Calculated properties

HSE06 with spin-orbit coupling gives monoclinic Sc₂ZrTe₄ [No. 12] a bandgap calculated using HSE06 with SOC of 0.00 eV and a signed inversion gap at the HSE06 level (positive if normal, negative if inverted) of 0.73 eV.

HSE06 with spin-orbit coupling predicts that Ag2PbTeSe2 [Cmc21] has a bandgap calculated using HSE06 with SOC of 0.00 eV.

HSE06 with spin-orbit coupling predicts that tetragonal silver gallium telluride (AgGaTe₂) [No. 122] has a bandgap calculated using HSE06 with SOC of 1.02 eV and a signed inversion gap at the HSE06 level (positive if normal, negative if inverted) of 1.02 eV.

HSE06 with spin-orbit coupling predicts that monoclinic SnSbTe₃ [No. 11] has a bandgap calculated using HSE06 with SOC of 0.00 eV and a topologically nontrivial band gap calculated with HSE06 of 0.00 eV.